DFT results

When HfSiC2 in P63mc is calculated with LDA (remark: without LO-TO splitting), the highest Γ-point phonon frequency is 848 1/cm.